Simulation summary

formula  space group  system  functional  remark  result
elpasolite Cs2LiUCl6  -  -  r2SCAN+U  -  volume 30.6 Å³/atom
hexagonal Sc6CuSb2  P-62m  121Sb Mössbauer parameters  r²SCAN  -  isomer shift against InSb (Sb) 1.84 mm/s; quadrupole coupling (Sb) 0.26 mm/s; field gradient Vzz (Sb) -0.60 ×10²¹ V/m²; field gradient's asymmetry (Sb) 0.00
tetragonal Pt5ZnGe  P4/mmm  -  r²SCAN  -  bulk modulus 215 GPa
monoclinic In2GeS4  C2/m  -  r²SCAN  -  electron mass (at 4° from a) 0.18 m_e; electron mass (along b) 0.37 m_e; electron mass (at 4° from the normal to the ab plane) 0.44 m_e
Li4RaP2  R-3m  -  r2SCAN shifted to the HSE06 gap  -  theoretical onset above band gap 0.64 eV; onset of direct absorption at 10 per μm 2.06 eV; direct absorption at 589 nm 12 per μm; efficiency of an ideal solar cell 0.5 μm thick by direct absorption 15.2 %
tetragonal YPt6Sb  P4/mmm  -  HSE06  -  theoretical band gap 0.00 eV
CoPtGeAs  P3m1  -  r²SCAN  -  net magnetic moment 0.00 μB/atom
hexagonal Zr4GeC2Bi  P-6m2  -  r²SCAN  -  unscreened plasma energy of free electrons 5.05 eV; least unscreened plasma energy over polarisations 2.69 eV; lowest plasmon 18.28 eV; sunlight absorbed by an opaque piece 42 %; daylight through a 10 nm film 27 %; width of hyperbolic range 0.00 eV
tetragonal Fr4TcO5  I4  -  HSE06  -  theoretical band gap 2.03 eV
tetragonal Cr3FeAl2  P4mm  -  r²SCAN  metallic, and in good metals electrons carry most of the heat  bulk over shear modulus 1.22; longitudinal sound speed 6.76 km/s; transverse sound speed 4.23 km/s; mean sound speed 4.66 km/s; Debye temperature 588 K; minimum lattice thermal conductivity 1.5 W/(m K)
monoclinic KLi2Bi3Se6  C2/m  -  r2SCAN+rVV10  -  volume 26.4 Å³/atom
triclinic C13H10Cl5NO  P-1  -  r2SCAN+rVV10 shifted to the HSE06 gap  -  refractive index at 589 nm (at 19° from a) 1.65; refractive index at 589 nm (at 54° from b) 1.90; refractive index at 589 nm (at 37° from c) 1.99